Calculated properties

Calculations on Si–N bond scission in aqueous SiF3-NHBH2, a molecular model of SiBN, by H2O with the aid of H3PO4 (3 extra explicit H2O, [etchant] = 1 M, associative pathway) with ωB97M-V/SMD//B3LYP-D4 (remark: this method missed its lab check) yield a ΔG‡ of TS4 (Si–N bond scission) measured from the separated reactants at 25 °C of 26.7 kJ mol⁻¹ and a Gibbs free energy of the product complex relative to the separated reactants at 25 °C of -20.8 kJ mol⁻¹.
Calculations on a Ge DB (Si3≡Ge•) near the relaxed-Si0.75Ge0.25(001)/SiO2 interface (0.5 Å into the Si0.75Ge0.25 from interface 2, total charge +1, reaction: Ge-H + H on an anion → bare Ge + H2) with r²SCAN (remark: one path at one site in one model; may include a change elsewhere in the stack; the same calculation in HSE06 missed its lab check) yield a ΔE of the transition state vs. lone neutral DB, free H2 and one hole at E_VBM(Si0.75Ge0.25) of 0.79 eV and a relative energy of the final state (zero = isolated neutral dangling bond + H2 gas + hole at E_V of Si0.75Ge0.25) of 0.57 eV.
With G0W0@ωB97X-D3(BJ)//ωB97X-D3(BJ), we obtain for gaseous Ni(O2CH) (name: (formato)nickel) (remark: not checked against measurements) an ionisation energy of occupied level 13, counted from the highest, degenerate levels grouped of 14.9 eV, an ionisation energy of occupied level 14, counted from the highest, degenerate levels grouped of 15.6 eV, an ionisation energy of occupied level 15, counted from the highest, degenerate levels grouped of 15.8 eV, an ionisation energy of occupied level 16, counted from the highest, degenerate levels grouped of 16.6 eV, an ionisation energy of occupied level 17, counted from the highest, degenerate levels grouped of 19.8 eV and an ionisation energy of occupied level 18, counted from the highest, degenerate levels grouped of 30.0 eV.
With r2SCAN+rVV10, we obtain for F on As's site in free-standing monolayer arsenene (buckled honeycomb) a favored charge state with the Fermi energy at the gap centre of 0.00 e.
Calculations on a complex of a S-on-O substitution and a Nb-on-Hf substitution in baddeleyite-type hafnium oxide (charge 0, spin 1/2, on the O site with 3 Hf at a mean 2.08 Å, about C1 symmetry, nucleus: S with 1 Nb at 2.31 Å and 2 Hf at 2.38 to 2.53 Å, part of the defect, 2.31 Å from the atom with the most spin) with r2SCAN on HSE06 geometries (remark: the isotropic part lacks core polarization) yield an isotropic ³³S hyperfine constant of -4.33 MHz and a ³³S axial hyperfine coupling constant b (where A∥ = a + 2b) of 1.68 MHz.
Calculations on Si3H8 on the Si-terminated (111) facet of TiSi2 (C54 structure) after preadsorption of 10.3 CH3 per nm² (lateral cell area: 1.36 nm²) with optB88-vdW//rev-vdW-DF2 (remark: the same calculation in rev-vdW-DF2 missed its lab check on clean surfaces; the surface itself rearranges; it may split as it lands; an adsorbed state may be short-lived; the layer has a lower arrangement that the search missed; may include a further rebuilding of the surface; it binds differently on the clean surface) yield a ΔE_ads relative to the clean surface (positive = weaker adsorption) of 0.08 eV.
With r²SCAN, we obtain for Mo diffusion via vacancies in AlIr (Pm-3m, #221) (substitutional on the Ir site, paired with V_Ir) (remark: a structure wasn't relaxed in its final electronic state) a Bader charge on Mo in the most stable configuration of -1.77 e, a m_Mo, lowest-energy state of 0 μB, a ground-state relaxation volume of -3.3 Å^3, a shortest Mo–Al interatomic distance in the most stable configuration of 2.56 angstrom and a shortest Mo–Ir interatomic distance in the most stable configuration of 3.05 angstrom.
Calculations on N interstitial migration in vanadium aluminum carbide (P63/mmc, #194) (parallel to the (001) plane, where diffusion is fastest, p(N2) = 1 bar, dilute limit, compound formation neglected) with r2SCAN+rVV10 + harmonic transition-state theory on rescaled r2SCAN geometries and vibrations (remark: not checked against measurements; one saddle of the network is mostly a move of host atoms, with an assumed prefactor; beyond the dilute limit, so only a formal value) yield a common logarithm of the permeability coefficient in atoms per metre per second at 100 °C of 2.3, a common logarithm of the permeability coefficient in atoms per metre per second at 400 °C of 9.2 and a common logarithm of the permeability coefficient in atoms per metre per second at 800 °C of 12.5.
With r²SCAN, we obtain for an O atom (neighbours In at 2.03 Å (which has 4 O), In at 2.05 Å (4 O), In at 2.17 Å (6 O); 2.59 Å from the defect) at an O vacancy (charge +2; the missing O was bonded to 4 In; nearest metals In at 2.4 Å, In at 2.5 Å, In at 2.5 Å, In at 2.7 Å and Zn at 3.5 Å) in amorphous In-Zn oxide (In:Zn = 2:1) (remark: not checked against measurements; a learned potential made the glass; without the cell's charged background, about 0.2 eV higher per unit of positive charge; with the core hole its sign may differ) a ΔE_B(O 1s, initial state) with respect to the pristine-film O average of 0.21 eV and an initial-state O 1s core-level shift (CLS) from the same atom's binding energy in the pristine structure of 0.45 eV.
With binary-encounter-Bethe (BEB) theory on G0W0 levels//ωB97X-D3(BJ), we obtain for gaseous GeCl2(OH) (name: dichloro(hydroxo)germanium) (remark: not checked against measurements) a total ionization cross section at an incident electron energy of 10 eV of 0.0265 Å², a total ionization cross section at an incident electron energy of 12 eV of 0.189 Å², a total ionization cross section at an incident electron energy of 15 eV of 1.58 Å², a total ionization cross section at an incident electron energy of 20 eV of 4.35 Å², a total ionization cross section at an incident electron energy of 30 eV of 8.14 Å² and a total ionization cross section at an incident electron energy of 50 eV of 11.2 Å².
Calculations on lanthanum at the coincidence-lattice interface of copper (111) with the nitrogen-terminated (111) face of TiN (Γ = 1/0.66 atoms/nm², 4:3 interface supercell, twisted by 30°, TiN lattice strained -2.4% and -2.4%) with r²SCAN (remark: not checked against measurements; an idealized interface, with no sites tried inside the TiN; may depend strongly on the coverage; the two sides sheared, so it depends on the coverage) yield a ΔE_seg (free surface) for a solute moving from a bulk Cu substitutional site onto the TiN fracture surface, negative if bound of -7.45 eV.
With HSE06, we obtain for a complex of the Si vacancy and a Cl-on-C substitution in 4H-silicon carbide (P63mc, #186) (ground-state structure at each charge state q) (remark: the spin is unsure; its two charges lie on unlike sites or axes; not checked against measurements) a thermodynamic transition level ε(+1/0) relative to the valence band maximum at a hydrostatic volumetric strain of -1.5% of 1.534 eV, a thermodynamic transition level ε(+1/0) relative to the valence band maximum at a hydrostatic volumetric strain of +1.5% of 1.525 eV, a defect level E(+1/0) − E_v, (001) biaxial strain of -2% of 1.384 eV, a defect level E(+1/0) − E_v, (001) biaxial strain of +2% of 1.470 eV, a thermodynamic transition level (+1/0) relative to the valence band maximum, uniaxial stress along [100] giving -1% strain, energetically preferred orientation of 1.443 eV and a thermodynamic transition level (+1/0) relative to the valence band maximum, uniaxial stress along [100] giving +1% strain, energetically preferred orientation of 1.497 eV.
Calculations on a regular Hf-O bond near the HfO2(100) (orthorhombic)/SiO2 (amorphous) interface (0.6 Å into the orthorhombic HfO2 from interface 1, total charge 0, reaction: Hf-O + H2 → Hf-H + H-O) with r²SCAN (remark: one path at one site in one model; only H's modes are counted, with one too many at the saddle; not checked against measurements) yield a change in forward barrier height due to zero-point energy, for hydrogen of 0.079 eV, a ZPE correction to the forward barrier (D) of 0.056 eV, a zero-point shift of the backward barrier, protium of -0.096 eV, a ZPE(transition state) − ZPE(final state) for deuterium of -0.068 eV, a ΔZPE of reaction for H of 0.175 eV and a zero-point vibrational energy (ZPVE) correction to the energy of reaction, deuterium case of 0.124 eV.
With BEEF-vdW on rescaled rev-vdW-DF2 geometries, we obtain for interstitial hydrogen just below the aluminum (111) surface (areal hydrogen concentration 2.0 nm⁻², lowest-energy configuration with the atom 2.15–4.3 Å below the surface) a hydrogen absorption energy E_abs referenced to gas-phase 1/2 H2 (negative values are exothermic) of 0.78 eV.
Calculations on an O atom (bonded to 1 In, 1 Ga and 1 Zn; 2.81 Å from the defect) at an O vacancy holding one H (charge +1; as H on metal; the missing O was bonded to 2 Ga and 1 Zn; nearest metals Ga at 1.6 Å, Zn at 2.6 Å, Ga at 2.7 Å, Ga at 2.9 Å and Ga at 3.1 Å) in amorphous phase of In-Ga-Zn-O with 1:2:1 cation stoichiometry with LAK on r2SCAN geometries (remark: such values missed their lab check; a learned potential made the glass) yield a ¹⁷O NMR quadrupolar coupling parameter C_Q of 4.70 MHz.
Calculations on a Te-on-O substitution in cubic indium oxide (charge +1, spin 1/2, about C1 symmetry, nucleus: In with 6 O at 2.16 to 2.21 Å, 5.2 Å from the atom with the most spin) with HSE06 (remark: this charge is never the stable one; the isotropic part lacks core polarization) yield an isotropic part of the ¹¹⁵In hyperfine interaction of 45.3 MHz and a ¹¹⁵In anisotropic HF coupling A_aniso (A∥ = A_iso + 2A_aniso) of 1.51 MHz.
With transition-state theory on rev-vdW-DF2//r2SCAN+rVV10, we obtain for the reaction O-SiHCl2* + H2O → O-SiHCl(OH)* + HCl (co-reactant's ligand exchange; following O-H* + SiHCl3 → O-SiHCl2* + HCl; the grafted Si is bonded to one O of the surface) on hydroxylated α-Al2O3(0001) (15.3 bridging OH nm⁻²) (lateral cell size 1.37 nm²) (remark: r2SCAN+rVV10 missed its lab check on barriers) a log10 of the gas-surface reaction rate per available site (s⁻¹) at a reactant partial pressure of 1 Torr and 100 °C of 2.7, a log10 of the gas-surface reaction rate per available site (s⁻¹) at a reactant partial pressure of 1 Torr and 200 °C of 2.4, a log10 of the gas-surface reaction rate per available site (s⁻¹) at a reactant partial pressure of 1 Torr and 300 °C of 2.3, a log10 of the gas-surface reaction rate per available site (s⁻¹) at a reactant partial pressure of 1 Torr and 400 °C of 2.3, a common logarithm of the rate coefficient in s⁻¹ for reaction from the adsorbed state at T = 100 °C of 5.0 and a common logarithm of the rate coefficient in s⁻¹ for reaction from the adsorbed state at T = 200 °C of 6.5.
Calculations on the gas-phase oxidative addition Rh(EtCp) + HBr → RhH(EtCp)Br with ωB97X-D3(BJ) yield a r_Br–H (broken bond, product geometry) of 2.76 angstrom, a Mayer bond order between the formerly bonded Br and H atoms in the product of 0.03, a distance between the newly bonded Rh and Br atoms in the product of 2.38 angstrom, a Mayer bond order of the new Rh-Br bond in the product of 0.87, a distance between the newly bonded Rh and H atoms in the product of 1.56 angstrom and a Mayer bond order of the new Rh-H bond in the product of 0.90.
With r²SCAN, we obtain for an O atom (bonded to 1 In and 2 Ga; 3.90 Å from the defect) at an O vacancy (charge 0; the missing O was bonded to 3 In; nearest metals In at 1.8 Å, In at 2.0 Å, In at 2.5 Å, Zn at 3.4 Å and Ga at 3.5 Å) in amorphous In-Ga-Zn oxide (In:Ga:Zn = 2:3:1) (remark: such values missed their lab check; a learned potential made the glass) a ¹⁷O NMR quadrupolar coupling parameter C_Q of 4.16 MHz and an electric field gradient asymmetry parameter of 0.72.
With harmonic transition-state theory on rev-vdW-DF2, we obtain for the reaction TiCpCl3* → Ti(cyclo[CCHCHCHCH])Cl3* + H* on Al-terminated Al3Ti(110) precovered with 5.0 C2H5 per nm² (lateral cell area: 1.4 nm²) (remark: this method missed its lab check on clean surfaces' barriers; the layer rearranges into a higher form than its reference, and a lower one may exist; may be too fast, as any rise to the separated fragments isn't counted) a log10 of the forward rate constant in s⁻¹ at 200 °C of -11.5, a log10 of the forward rate constant in s⁻¹ at 300 °C of -7.4, a log10 of the forward rate constant in s⁻¹ at 400 °C of -4.5 and a log10 of the reactive sticking coefficient at 300 °C, neglecting site blocking by the layer of -21.0.
Calculations on a C atom (bonded to 2 H, N and C; one of 4 alike) of intact adsorbed Zr(NEtMe)4 on clean (111) surface of copper (0.67 nm⁻² coverage) with r2SCAN+rVV10 yield a smallest bonded C–H distance of 1.10 angstrom, a d_max(C–H) of 1.11 angstrom, a bond distance R(C–N) of 1.45 angstrom, a d_C-C of 1.51 angstrom and a z coordinate relative to the highest non-hydrogen atom of the slab without adsorbate of 3.3 angstrom.
Calculations on a Ga atom (with a share of the trapped electrons; neighbours O at 1.88, 1.90 and 1.95 Å; nearest metal In at 2.70 Å; 4.09 Å from the defect) at interstitial H (charge -1; as a hydroxyl; nearest metals Ga at 2.3 Å, Ga at 2.5 Å, In at 2.6 Å, Ga at 2.6 Å and In at 2.9 Å) in a-In-Ga-O (cation ratio In:Ga = 1:1) with r²SCAN (remark: not checked against measurements; a learned potential made the glass; metals trap two of the electrons, and in HSE06 such forms are almost never as stable as charge +1; includes a lasting rearrangement of the glass; without the cell's charged background, about 0.2 eV higher per unit of positive charge; with the core hole its sign may differ) yield a ΔE_B(Ga 1s, initial state) with respect to the pristine-film Ga average of 0.28 eV and an initial-state Ga 1s core-level shift (CLS) from the same atom's binding energy in the pristine structure of 0.34 eV.
Calculations on a freestanding 1.06 nm thick membrane with (01-12) surface orientation, made of Al3Pt2 (P-3m1, #164) (number of atomic layers: 15, T: 300 K, transport axis: [2-1-10]) with r²SCAN (remark: not checked against measurements) yield a ballistic conductance per unit width at E − E_F = -0.2 eV of 7.77 G₀/nm, a ballistic conductance per unit width at E − E_F = -0.1 eV of 7.30 G₀/nm, a ballistic conductance per unit width at E − E_F = +0.1 eV of 6.27 G₀/nm and a ballistic conductance per unit width at E − E_F = +0.2 eV of 5.51 G₀/nm.
Calculations on a Be-on-Sn substitution in rutile tin dioxide (P42/mnm, #136) (off-centre Be configuration, q = -2, n_def = 1 × 10^20 cm^-3, phonon–electron scattering omitted) with PBEsol (partly with r2SCAN force constants) + T-matrix and Boltzmann transport (remark: the same calculation in r2SCAN missed its lab check on dopants that give free carriers; the defect's scattering is probably a little low) yield an average phonon-defect scattering rate at 1.5 THz due to force-constant changes only of 110 ns⁻¹, an average phonon-defect scattering rate at 2 THz due to force-constant changes only of 53 ns⁻¹, an average phonon-defect scattering rate at 3 THz due to force-constant changes only of 96 ns⁻¹, an average phonon-defect scattering rate at 4 THz due to force-constant changes only of 99 ns⁻¹, an average phonon-defect scattering rate at 6 THz due to force-constant changes only of 120 ns⁻¹ and an average phonon-defect scattering rate at 8 THz due to force-constant changes only of 120 ns⁻¹.
With DD-r2SCAN, we obtain for Be on B's site next to C on As's site in cubic BAs (F-43m) (in its lowest form at each charge) (remark: the pair may not be bound; not checked against measurements) a charge-state transition level (1-/2-) referenced to the VBM of 0.52 eV, a d(E_T − E_V)/dp, -1/-2 level of -1 meV/GPa and a pressure coefficient of the depth of the (-1/-2) charge transition level below the conduction band edge of -5 meV/GPa.
Calculations on a tetragonal PbZr0.5Ti0.5O3(001) thin film (space group P4mm) with copper (001) top and bottom electrodes shorted together (16 cation planes thick, ending in (Zr,Ti)O2 below and PbO above, ordered alloy, fcc Cu strained to fit the film, single domain, polarized toward the top interface) with RPBE on r2SCAN+rVV10 geometries (remark: not checked against measurements) yield an out-of-plane electric field E_z inside the film (negative if antiparallel to P) of -1.4 MV/cm.
Calculations on an O atom (bonded to 3 Ga at 1.85 to 1.95 Å) (the 2nd highest in coupling of 4 such) in non-crystalline Ga2O3 (quenched, defect-free, sample ID 7) with r²SCAN (remark: such values missed their lab check; a learned potential made the glass) yield a ¹⁷O NMR quadrupolar coupling parameter C_Q of 5.51 MHz and an electric field gradient asymmetry parameter of 0.38.
With binary-encounter-Bethe (BEB) theory on G0W0 levels//ωB97X-D3(BJ), we obtain for gaseous CoCp(PF3) (name: (cyclopentadienyl)(trifluorophosphine)cobalt) (remark: not checked against measurements) a total ionization cross section at an incident electron energy of 8 eV of 0.0242 Å², a total ionization cross section at an incident electron energy of 10 eV of 0.612 Å², a total ionization cross section at an incident electron energy of 12 eV of 1.42 Å², a total ionization cross section at an incident electron energy of 15 eV of 3.05 Å², a total ionization cross section at an incident electron energy of 20 eV of 6.66 Å² and a total ionization cross section at an incident electron energy of 30 eV of 13.0 Å².
Calculations on an O atom (neighbours Ga at 1.86 Å (which has 4 O), In at 2.10 Å (5 O), Zn at 2.12 Å (4 O), In at 2.53 Å (6 O)) in amorphous phase of In-Ga-Zn-O with 2:1:1 cation stoichiometry (quenched sample no. 6, free of defects, convolved with a 1 eV broadening function, energies calibrated on the observed peak of ZnO) with r2SCAN with a full core hole (remark: such values missed their lab check; a learned potential made the glass) yield an O K-edge absorption threshold (taken at a cross-section of 0.25 Mb) of 531.66 eV, a normalized first moment of the O K-edge XAS spectrum over 528–548 eV of 538.63 eV, an oxygen K-edge absorption peak energy (1st of 4 peaks) of 533.8 eV, an O K-edge photoabsorption peak location (no. 2 of 4) of 535.9 eV, an O K-edge photoabsorption peak location (no. 3 of 4) of 538.5 eV and an E_peak (O K-edge XAS, peak 4 of 4) of 543.5 eV.
Calculations on an O atom (bonded to 3 Ga and 1 Zn; to 2 Ga and 1 Zn without the defect; 3.43 Å from the defect) at interstitial H (charge -1; as a hydroxyl; nearest metals Ga at 2.4 Å, Ga at 2.5 Å, Ga at 2.6 Å, Ga at 3.0 Å and In at 3.1 Å) in amorphous In-Ga-Zn oxide (In:Ga:Zn = 1:4:1) with HSE06 on r2SCAN geometries (remark: such values missed their lab check; a learned potential made the glass; metals trap two of the electrons, and in HSE06 such forms are almost never as stable as charge +1) yield a ¹⁷O NMR quadrupolar coupling parameter C_Q of -2.41 MHz.
Calculations on an O atom (bonded to 2 In and 2 Zn; 2.70 Å from the defect) at an O vacancy holding two H (charge 0; as two H on metals; the missing O was bonded to 4 In; nearest metals In at 2.2 Å, In at 2.3 Å, In at 2.4 Å, In at 2.8 Å and Zn at 3.0 Å) in amorphous phase of In-Ga-Zn-O with 2:1:3 cation stoichiometry with HSE06 on r2SCAN geometries (remark: such values missed their lab check; a learned potential made the glass; the sign means little, as η is near 1) yield a ¹⁷O NMR quadrupolar coupling parameter C_Q of -3.50 MHz.
Calculations on the band of the antisymmetric C-H stretch of CH3 bonded to Si (6 modes per cell) at the reacting site after the step O-H* + SiMe3(NMe2) → O-SiMe3* + HNMe2 on hydroxyl-terminated hexagonal La2O3(0001) with a surface OH density of 10.0 nm⁻² (A_cell = 1.2 nm²) with PBEsol (remark: one of several forms of this termination; the product may have lower forms) yield a mean bond distance of the stretching bonds of 1.105 angstrom.